Calculations on triclinic Mn₅Cu₂O₁₂ (space group P-1, No. 2) with DFT-PBE yield a formation enthalpy of -1.41 eV/atom. With DFT-HSE06, we obtain for Mg4Ni2SiO8 (space group I4/mmm) a formation enthalpy of -2.48 eV/atom.